DFT results

DFT-r2SCAN run on Σ5 (310)[001] symmetric tilt coincidence-site-lattice boundary in CsCl-type RuAl with Al occupying the Ru site, one antisite atom per 0.84 nm², at an Ru site 1.2 Å from the boundary plane (remark: not checked against measurements) finished: solute binding energy relative to a substitutional site in bulk RuAl, negative if bound = 0.50 eV